DFT results

Within r2SCAN+U, RbLiNpBr6 [P-31c] is found to have a mean Bader basin volume (Rb) of 30.0 Å³, a mean Bader basin volume (Li) of 4.0 Å³, a mean Bader basin volume (Np) of 19.6 Å³ and a mean Bader basin volume (Br) of 42.1 Å³.
Within r2SCAN+U, CaFeVP$_{4}$O$_{14}$ [P1] is found to have a mean Bader basin volume (Ca) of 13.3 Å³, a mean Bader basin volume (Fe) of 10.3 Å³, a mean Bader basin volume (V) of 6.8 Å³, a mean Bader basin volume (P) of 2.8 Å³ and a mean Bader basin volume (O) of 16.0 Å³.
InZn$_{2}$Ba$_{2}$ [Immm] was studied in DFT (r2SCAN), where its mean Bader basin volume (Ba) equals 32.2 Å³, its mean Bader basin volume (Zn) equals 28.3 Å³ and its mean Bader basin volume (In) equals 37.4 Å³.
Within DFT (r2SCAN), MnTbSi [P4/nmm] is found to have a mean Bader basin volume (Tb) of 19.1 Å³, a mean Bader basin volume (Mn) of 13.9 Å³ and a mean Bader basin volume (Si) of 25.2 Å³.
Within DFT (r2SCAN), InPdIrSc [F$\bar{4}$3m] is found to have a mean Bader basin volume (Sc) of 9.9 Å³, a mean Bader basin volume (Ir) of 23.5 Å³, a mean Bader basin volume (Pd) of 18.9 Å³ and a mean Bader basin volume (In) of 15.7 Å³.
Within DFT (r2SCAN), VTlPS$_{5}$ [C2/m] is found to have a mean Bader basin volume (Tl) of 32.2 Å³, a mean Bader basin volume (V) of 9.2 Å³, a mean Bader basin volume (P) of 9.7 Å³ and a mean Bader basin volume (S) of 29.1 Å³.
Within r2SCAN+U, VNbO$_{4}$ [Cmm2] is found to have a mean Bader basin volume (Nb) of 9.0 Å³, a mean Bader basin volume (V) of 7.9 Å³ and a mean Bader basin volume (O) of 12.5 Å³.
Within r2SCAN+rVV10, TlAsCl$_{4}$ [P2$_{1}$/c] is found to have a mean Bader basin volume (Tl) of 29.9 Å³, a mean Bader basin volume (As) of 16.6 Å³ and a mean Bader basin volume (Cl) of 30.9 Å³.